Calculated properties

GGA-PBEsol predicts that VNb2WO8 (Pm) has an electronic DOS in a window of about ±0.4 eV centered on the Fermi energy of 0.470 states/eV per atom, a near-E_F spin polarization of 20.93 % and a highest spin moment of any atom of 1.209 μB.

GGA-PBEsol gives Sn6In3PdAu2 (Cm) an electronic DOS in a window of about ±0.4 eV centered on the Fermi energy of 0.428 states/eV per atom.

GGA-PBEsol gives HfTaC2 (Cm) (-3% biaxial strain in the (001) plane) an electronic DOS in a window of about ±0.4 eV centered on the Fermi energy of 0.253 states/eV per atom.

r²SCAN predicts that InGa5N4As2 (P3m1) has an electronic DOS in a window of about ±0.4 eV centered on the Fermi energy of 0.118 states/eV per atom.

WC predicts that Al2Cu9Ru (P-3m1) has an electronic DOS in a window of about ±0.4 eV centered on the Fermi energy of 0.480 states/eV per atom.

GGA-PBEsol predicts that MoV3Ti4N4 (Pmm2) (+3% biaxial strain in the (010) plane, other dimensions held) has an electronic DOS in a window of about ±0.4 eV centered on the Fermi energy of 0.748 states/eV per atom, a total energy per atom referenced to zero strain of 31.85 meV/atom and an average in-plane normal stress (+ tensile, − compressive) of 13.58 GPa.

WC gives H2MnFeO4 (Pmc21) (at 6 GPa) an electronic DOS in a window of about ±0.4 eV centered on the Fermi energy of 0.306 states/eV per atom, a near-E_F spin polarization of -93.90 % and a highest spin moment of any atom of 3.647 μB.

WC predicts that Ti5Hf2N7 (C2/m) (C2/m order with 43% unlike pairs) has an electronic DOS in a window of about ±0.4 eV centered on the Fermi energy of 0.384 states/eV per atom.

GGA-PBE gives NiFe7B4 (Amm2) (at 5 GPa) an electronic DOS in a window of about ±0.4 eV centered on the Fermi energy of 0.766 states/eV per atom, a near-E_F spin polarization of -15.83 % and a highest spin moment of any atom of 1.985 μB.

GGA-PBE predicts that Nb3CaBa2O9 (Cmmm) (+2% uniaxial strain along [100], other dimensions held) has an electronic DOS in a window of about ±0.4 eV centered on the Fermi energy of 0.242 states/eV per atom.

PBE+D3(BJ) predicts that W2Nb2Se7Te (Cm) (-3% biaxial strain in the (100) plane) (remark: doubtful) has an electronic DOS in a window of about ±0.4 eV centered on the Fermi energy of 0.509 states/eV per atom.

r²SCAN predicts that W5Ge3 (P6_3/mcm) (+1.5% biaxial strain in the (0001) plane) has an electronic DOS in a window of about ±0.4 eV centered on the Fermi energy of 0.679 states/eV per atom.

DFT-LDA predicts that NiCoO2 (P2/m) (+2.4% biaxial strain in the (001) plane) (remark: doubtful) has an electronic DOS in a window of about ±0.4 eV centered on the Fermi energy of 1.023 states/eV per atom.

TPSS gives TiHf2NbO8 (Cmm2) an electronic DOS in a window of about ±0.4 eV centered on the Fermi energy of 0.323 states/eV per atom, a near-E_F spin polarization of 64.71 % and a highest spin moment of any atom of 0.552 μB.

GGA-PBE gives In (R-3m) an electronic DOS in a window of about ±0.4 eV centered on the Fermi energy of 0.453 states/eV per atom and a total-energy difference E − E_Pm-3m of -79.47 meV/atom.

r²SCAN predicts that ZrHf5N6 (P2/m) (+2% biaxial strain in the (001) plane) has an electronic DOS in a window of about ±0.4 eV centered on the Fermi energy of 0.283 states/eV per atom and an average in-plane normal stress (+ tensile, − compressive) of 9.525 GPa.

PBE+D3(BJ) gives SnW2TaSe3S5 (P3m1) an electronic DOS in a window of about ±0.4 eV centered on the Fermi energy of 0.323 states/eV per atom.

WC gives TiTaSi (Pnma) (on the lattice of HfTaSi) an electronic DOS in a window of about ±0.4 eV centered on the Fermi energy of 0.632 states/eV per atom.

vdW-DF-cx gives NbTaVC3 (P3m1) an electronic DOS in a window of about ±0.4 eV centered on the Fermi energy of 0.440 states/eV per atom.

DFT-LDA predicts that TaNb7N8 (Fmm2) has an electronic DOS in a window of about ±0.4 eV centered on the Fermi energy of 0.126 states/eV per atom.

GGA-PBEsol gives monoclinic CoSb2 (P2_1/c) (+2.4% uniaxial strain along [100]) an electronic DOS in a window of about ±0.4 eV centered on the Fermi energy of 0.293 states/eV per atom, a total energy per atom referenced to zero strain of 5.644 meV/atom and a longitudinal stress in uniaxial tension (+) or compression (−) of 4.066 GPa.

PBE+D3(BJ) gives Hf2ZrNbSe8 (P-3m1) (on the lattice of Hf2ZrNbS8) an electronic DOS in a window of about ±0.4 eV centered on the Fermi energy of 0.294 states/eV per atom.

r²SCAN gives Ni4MgS6 (R-3) (-1.5% uniaxial strain along [0001]) an electronic DOS in a window of about ±0.4 eV centered on the Fermi energy of 0.577 states/eV per atom, a total energy per atom referenced to zero strain of 1.433 meV/atom and a longitudinal stress in uniaxial tension (+) or compression (−) of -1.947 GPa.

GGA-PBE gives NbTaC (P2/m) an electronic DOS in a window of about ±0.4 eV centered on the Fermi energy of 0.388 states/eV per atom and a ΔE relative to the Pm configuration of 1.214 meV/atom.

GGA-PBE predicts that TiTa5Pt6 (P2/m) (at 12 GPa) has an electronic DOS in a window of about ±0.4 eV centered on the Fermi energy of 0.616 states/eV per atom.

r²SCAN+D3(BJ) gives Au2CuGe3 (P-3m1) an electronic DOS in a window of about ±0.4 eV centered on the Fermi energy of 0.333 states/eV per atom.

r²SCAN predicts that PtMo2TiS8 (P3m1) (+2% biaxial strain in the (0001) plane) has an electronic DOS in a window of about ±0.4 eV centered on the Fermi energy of 0.288 states/eV per atom.

GGA-PBE gives AlIn2PSb2 (C2/m) (at 6 GPa) an electronic DOS in a window of about ±0.4 eV centered on the Fermi energy of 0.304 states/eV per atom.

GGA-PBE gives Mo3W2TaC6 (P3m1) (-0.75% biaxial strain in the (0001) plane) an electronic DOS in a window of about ±0.4 eV centered on the Fermi energy of 0.283 states/eV per atom, a total energy per atom referenced to zero strain of 2.984 meV/atom and an average in-plane normal stress (+ tensile, − compressive) of -5.991 GPa.

GGA-PBEsol gives PtCo2RuSi8 (P4/mmm) an electronic DOS in a window of about ±0.4 eV centered on the Fermi energy of 0.308 states/eV per atom.

GGA-PBE predicts that NiCoGeSi (Pmm2) (-2.25% uniaxial strain along [100]) has an electronic DOS in a window of about ±0.4 eV centered on the Fermi energy of 0.420 states/eV per atom, a near-E_F spin polarization of -21.03 % and a highest spin moment of any atom of 0.501 μB.

GGA-PBEsol predicts that Co2Ni3Si10 (Immm) (+1% biaxial strain in the (001) plane) has an electronic DOS in a window of about ±0.4 eV centered on the Fermi energy of 0.187 states/eV per atom, a total energy per atom referenced to zero strain of 2.639 meV/atom and an average in-plane normal stress (+ tensile, − compressive) of 3.216 GPa.